Cr3Al2Ge4 in I4/mmm by r²SCAN+DMFT at 600 K with a fixed double counting -> resistivity's change with a tenth of the assumed scattering rate 6 %, paramagnet's power factor at 600 K by DMFT 0.1 μW/(cm K²), paramagnet's electronic thermal conductivity at 600 K by DMFT 15.7 W/(m K)
Ag₂CdO₄ in I4₁/amd, #141 by r2SCAN meta-GGA -> energy of formation -0.3 eV per atom
Fe₃N in C222₁, #20 by r2SCAN meta-GGA -> shear modulus 76 GPa, Young's modulus 197 GPa [experiment: Fe3N (ε, P6322): shear modulus = 78 GPa, Young's modulus = 203 GPa]
Li₃Mg₂Si₅ in P4/mmm, #123, (110) slab by r2SCAN meta-GGA -> work function 3.5 eV
TaC in P6₃/mmc, #194 by DFT (PBEsol) -> bulk modulus 335 GPa [experiment: TaC (rock salt, Fm-3m): bulk modulus = 283 GPa (single crystal, from measured single-crystal elastic constants)]
monoclinic GaAlO₃ in C2/m, #12, temperature: 300 by Boltzmann equation in PET-MAD, on a structure that the potential relaxed and DFT didn't -> mean lattice thermal conductivity at 300 K by the Boltzmann equation in a learned potential 24.63 W/(m K), lattice thermal conductivity in its best direction at 300 K by the Boltzmann equation in a learned potential 32.92 W/(m K), lattice thermal conductivity in its worst direction at 300 K by the Boltzmann equation in a learned potential 18.19 W/(m K), ratio of the best direction's lattice thermal conductivity to the worst's at 300 K by the Boltzmann equation in a learned potential 1.81, mean lattice thermal conductivity with one isotope of each element at 300 K by the Boltzmann equation in a learned potential 24.99 W/(m K), mean width of the phonons, as a share of their frequency, at 300 K by the Boltzmann equation in a learned potential 0.94 %
Ta₈WOsSb₂ in P4̄m2, #115 by r²SCAN+rVV10 -> energy of formation -0.2 eV per atom
Na₂AuBi in Cmcm, #63, temperature: 600, bands: hse06, carriers: electrons, doping: 19 by r²SCAN's bands fitted to HSE06's (with spin-orbit coupling) -> band gap of the bands used, in HSE06 with spin-orbit coupling 0.39 eV